formula, symmetry, system, theory, remark, result
SrRh₆Ge₃Si, P-6m2, "neutral vacant rhodium site (5-fold site), 33-site supercell, all Δμ = 0 relative to the elemental phases", DFT (PBEsol), -, defect formation energy 2.13 eV
Sc2Pd2Pb, P4/mbm, -, SCAN+rVV10, doubtful: it includes the strain energy of another functional's geometry, formation energy per atom -0.91 eV per atom
Rh2CoAl3, P4/mmm, "(110) surface, 8.3 Å film", vdW-DF2, doubtful: it includes the strain energy of another functional's geometry, γ_surf 1.37 J/m²
MgAg₂Zn, Fm-3m, "gallium-on-magnesium substitution, 1/8 substitution", PET-MAD-S 1.6 (machine-learned potential), -, substitutional energy 0.64 eV
C15 TiCo2, Fd-3m, "Mg substituting for Co, 1 in 16", DFT-LDA, -, density of electronic states g(E) within roughly 0.4 eV on either side of the Fermi level 1.417 states/eV per atom
Y₂LuAu₅, Amm2, -, hybrid DFT (HSE06), -, volume 21.9 Å3/atom
MgBeGe₂P₃Sb, P1, -, hybrid DFT (HSE06), -, computed E_gap 1.31 eV
(100) ScInCrF₆ surface, C2, t_film = 8.7 Å, hybrid DFT (HSE06), -, ionisation energy 6.36 eV
(11-20) HfTi₂C₂ surface, R-3m, t_film = 4.7 Å, DFT (r2SCAN), -, work function Φ 3.31 eV
Rb₂AgRhCl₆, Fm-3m, -, PET-OMat-S (machine-learned potential), -, incompressibility 31 GPa
β-Y₂Si₂O₇, C2/m, "scandium-on-yttrium substitution, 1/6 substitution", DFT (r2SCAN), -, substitutional energy 0.38 eV
(001) KCl₂ surface, C2/m, t_film = 8.8 Å, hybrid DFT (HSE06), -, E_vac − E_CBM 3.81 eV
L12 Au₃Cu, -, "beryllium-on-gold substitution, 1/24 substitution", r²SCAN+SOC, -, substitutional energy 0.27 eV
2H-NbSe₂, -, "iodine-on-selenium substitution, 1/16 substitution", DFT-LDA, doubtful: it includes the strain energy of another functional's geometry, substitutional energy -0.29 eV
RhNiAl2, -, "(110) film, about 12 Å thick", DFT (PBEsol), -, density of electronic states g(E) within roughly 0.2 eV on either side of the Fermi level 0.515 states/eV per atom
Sc₂ZnO₄, R3m, "neutral zinc on the scandium site (4-fold site), 28 atoms per supercell", hybrid DFT (HSE06), -, computed largest gap near E_F 4.417 eV; computed energy separation between the highest filled and lowest empty states 0.000 eV; net magnetic moment of the simulation cell (spin only) 1 Bohr magnetons; highest spin magnetic moment among all atomic sites 0.166 Bohr magnetons
(11-20) TiTa₂NbMo₄ surface, R-3m, t_film = 9.0 Å, DFT (r2SCAN), -, γ_surf 2.65 J/m²
(11-20) Cd₄ZnS₅ surface, R3m, t_film = 4.0 Å, DFT (r2SCAN), -, E_vac − E_CBM 3.67 eV
(100) Ti₅Ge surface, Cmmm, t_film = 5.8 Å, DFT (r2SCAN), -, work function Φ 3.89 eV
NbW₃S₇Se, Cm, "chlorine-on-sulfur substitution (site 4 of 7), 1/14 substitution", rVV10, -, density of electronic states g(E) within roughly 0.4 eV on either side of the Fermi level 0.201 states/eV per atom
(11-20) Ti₄SnPN₂ surface, P-6m2, t_film = 6.2 Å, rev-vdW-DF2, -, work function Φ 3.84 eV
Ta₃Mo, Pmma, -, DFT (r2SCAN), -, density of electronic states g(E) within roughly 0.4 eV on either side of the Fermi level 0.921 states/eV per atom
CoPdNi₄, Cmmm, -, DFT (PBEsol), -, density of electronic states g(E) within roughly 0.4 eV on either side of the Fermi level 1.386 states/eV per atom; spin polarisation of the electronic states near the Fermi level -69.52 %; G_VRH 104.8 GPa; aggregate Young's modulus Y (VRH) 272.0 GPa; highest spin magnetic moment among all atomic sites 1.838 Bohr magnetons; ν_VRH 0.298
Y₄BSeS₂, Cmmm, -, DFT (r2SCAN), -, density of electronic states g(E) within roughly 0.4 eV on either side of the Fermi level 0.262 states/eV per atom; G_VRH 61.84 GPa; aggregate Young's modulus Y (VRH) 150.2 GPa; mixing energy relative to Y₄BSe₃ and Y₄BS₃ in the Cmmm structure -21.30 meV/atom; ν_VRH 0.214; isotropic aggregate V_P 5.895 km/s